DFT results

crystal, space group, system, functional, average surface energy [J/m2], mean direction-averaged surface stress (tensile positive) [N/m]
Co2 La4 Sn5(20-1) surface, "C2/m, No. 12", "Sn termination above La and, on the other side, La termination above CoSn", r2SCAN, 0.85, 0.6
LaCuIn, P-62m, "(0001) surface, ending in Cu2In3 over La3Cu and, on the other side, ending in La3Cu over Cu2In3", r2SCAN, 1.20, 1.1
Co2 Si2 Zr1(001) surface, "I4/mmm, No. 139", "Zr termination above Si and, on the other side, Si termination above 2 Co", r2SCAN, 2.35, -0.6
tetragonal Cu3AsS4(110) surface, -, "Cu2S2 termination above CuAsS2 and, on the other side, CuAsS2 termination above Cu2S2", r2SCAN, 0.38, 0.8
Cu1 S4 V2(311) surface, "Fd-3m, No. 227", "V termination above 3 S and, on the other side, 3 S termination above S", r2SCAN, 0.70, 0.0
Co1 Cu1 La2 Mg4(001) surface, "Amm2, No. 38", "half a layer of La termination above La and 2 Mg and, on the other side, half a layer of La termination above 2 Mg", r2SCAN, 0.90, 0.9
Cu2 Ge1 S3 Te1 Zn1(20-1) surface, "Cm, No. 8", "Zn termination above 2 S and, on the other side, Cu2TeS termination above Ge", r2SCAN, 0.47, 1.0
Cu2 Hg1 In2 S5(20-1) surface, "Cm, No. 8", "half a layer of Cu termination above S and Cu and, on the other side, half a layer of Cu termination above S", r2SCAN, 0.44, -0.3
Bi2 Ge3 Te6(01-18) surface, "R3m, No. 160", "Te termination above Bi, Te, Bi, Te, Ge and Te and, on the other side, Ge termination above Te", r2SCAN+rVV10, 0.42, 0.5
CaMgPt2Si2, P-3m1, "(10-10) surface, ending in half a plane of CaMg over PtSi", r2SCAN, 1.42, 0.6
Ag1 Cu1 Hg1 Se4 Sn1(001) surface, "I-4, No. 82", "Ag (out of AgHg) termination above 2 Se and, on the other side, Hg (out of AgHg) termination above 2 Se", r2SCAN+rVV10, 0.51, 0.0
LaVOSe2, C2/m, "(100) surface, ending in O over La and, on the other side, ending in Se over Se and 2 V", r2SCAN, 0.85, 0.4